First-principles data

At the DFT (PBE) level, hexagonal WCoGe [P-62m, #189] (ferromagnetic order) shows an electronic density of states near the Fermi level (within about 0.4 eV) of 0.987 states/eV per atom, an electron spin polarization in an energy window around E_F of -15.89 % and a maximum atom-resolved spin moment of 0.722 μB.
At the DFT (PBE) level, CuNiSeTe [Pmm2] (on the lattice of CuFeSeTe) shows an electronic density of states near the Fermi level (within about 0.4 eV) of 0.991 states/eV per atom.
According to TPSS, monoclinic WMoSe2Te2 [Pm, #6] (-1% strain applied along the [100] axis) has an electronic density of states near the Fermi level (within about 0.4 eV) of 0.291 states/eV per atom.
At the PBE+D3(BJ) level, hexagonal InB2As3 [P-6m2, #187] shows an electronic density of states near the Fermi level (within about 0.4 eV) of 0.298 states/eV per atom.
At the PBEsol+D3(BJ) level, trigonal Bi3Sb3Se4S2 [P3m1, #156] (under 1.5 GPa pressure) shows an electronic density of states near the Fermi level (within about 0.4 eV) of 0.154 states/eV per atom.
At the GFN1-xTB (tight binding) level, TaMo3S8 [P-6m2] (+3% uniaxial strain along [0001]) (remark: doubtful: it relaxed to a cell whose proportions differ from the given one's by over 8%) shows an electronic density of states near the Fermi level (within about 0.4 eV) of 0.208 states/eV per atom, a total energy per atom referenced to zero strain of 3.479 meV/atom and a uniaxial stress σ (positive in tension) of 1.956 GPa.
According to PBEsol+D3(BJ), hexagonal AlBP2 [P-6m2, #187] has an electronic density of states near the Fermi level (within about 0.4 eV) of 0.292 states/eV per atom.
At the DFT (PBEsol) level, hexagonal ZrWO2 [P-6, #174] shows an electronic density of states near the Fermi level (within about 0.4 eV) of 0.585 states/eV per atom.
According to SCAN, orthorhombic CaZn2 [Imma, #74] has an electronic density of states near the Fermi level (within about 0.4 eV) of 0.483 states/eV per atom.
At the revTPSS level, orthorhombic Hf4CN2 [Cmme, #67] (under 10 GPa pressure) shows an electronic density of states near the Fermi level (within about 0.4 eV) of 0.458 states/eV per atom.
At the DFT-LDA level, trigonal Cr2Nb2C3Si [P3m1, #156] (biaxial ε_∥ = -0.5%, (0001) plane) shows an electronic density of states near the Fermi level (within about 0.4 eV) of 0.735 states/eV per atom, an electron spin polarization in an energy window around E_F of 13.97 %, a maximum atom-resolved spin moment of 1.059 μB, a total energy per atom referenced to zero strain of 0.708 meV/atom and an average in-plane stress (tensile positive) of -1.925 GPa.
According to DFT-LDA, hexagonal ordered Pd2Ge0.75Si0.25 [P-6m2, #187] has an electronic density of states near the Fermi level (within about 0.4 eV) of 0.471 states/eV per atom.
At the vdW-DF2 level, orthorhombic Ba2LaCo3O7 [Pmmm, #47] shows an electronic density of states near the Fermi level (within about 0.4 eV) of 0.674 states/eV per atom, an electron spin polarization in an energy window around E_F of -73.66 % and a maximum atom-resolved spin moment of 2.160 μB.
At the DFT-LDA level, cubic AgAs2 [Pa-3, #205] shows an electronic density of states near the Fermi level (within about 0.4 eV) of 0.470 states/eV per atom.
According to DFT (r2SCAN), CoNi2O4 spinel [Fd-3m, #227] has an electronic density of states near the Fermi level (within about 0.4 eV) of 0.582 states/eV per atom, an electron spin polarization in an energy window around E_F of 78.41 % and a maximum atom-resolved spin moment of 2.193 μB.
At the optB86b-vdW level, Sn4SSe4Te3 [Pm] shows an electronic density of states near the Fermi level (within about 0.4 eV) of 0.404 states/eV per atom.
According to DFT (PBEsol), W5MoN6 [Imm2] (+3% biaxial strain in the (001) plane) has an electronic density of states near the Fermi level (within about 0.4 eV) of 0.525 states/eV per atom, a total energy per atom referenced to zero strain of 40.81 meV/atom and an average in-plane stress (tensile positive) of 20.90 GPa.
According to WC, BaMnZn2 [P4/mmm] (spins ferromagnetic) has an electronic density of states near the Fermi level (within about 0.4 eV) of 0.695 states/eV per atom, an electron spin polarization in an energy window around E_F of -21.50 % and a maximum atom-resolved spin moment of 3.668 μB.
At the PBE+D3(BJ) level, orthorhombic GaB5N4As2 [Amm2, #38] shows an electronic density of states near the Fermi level (within about 0.4 eV) of 0.086 states/eV per atom.
According to PW91, MnP-type PtGe [Pnma] has an electronic density of states near the Fermi level (within about 0.4 eV) of 0.290 states/eV per atom.
According to DFT (PBE), B2 MnHg has an electronic density of states near the Fermi level (within about 0.4 eV) of 0.608 states/eV per atom and a maximum atom-resolved spin moment of 3.817 μB. Measurements on it find an ordered moment of 3.7 μB (powder, for Mn, neutron diffraction).
At the PW91 level, cubic Pt3Zn7 [Im-3m, #229] shows an electronic density of states near the Fermi level (within about 0.4 eV) of 0.352 states/eV per atom.
According to DFT (PBEsol), monoclinic Ti2HfCN2 [C2/m, #12] has an electronic density of states near the Fermi level (within about 0.4 eV) of 0.330 states/eV per atom and an energy per atom referenced to the Imm2 atomic arrangement of -3.270 meV/atom.
According to r2SCAN+rVV10, trigonal ordered SnS0.75Se1.25 [P3m1, #156] (remark: doubtful) has an electronic density of states near the Fermi level (within about 0.4 eV) of 0.350 states/eV per atom.